| Compound | Symmetry | System | Method | Softest optical mode frequency at q = 0 (negative if unstable) [1/cm] |
|---|---|---|---|---|
| La₂TiNbGe₂ | P4̄m2 | (001) plane strained biaxially by +2%, remaining dimensions unchanged | r²SCAN | 76.09 |
| Rh3Zn2Sb | P-3m1 | - | PBEsol | 110.6 |
| VIr2Zn | P4/mmm | - | PET-OMat-S (machine-learned potential) | 78.84 |
| InSbS₃ | C2/m | - | HSE06+D3(BJ) | -27.56 |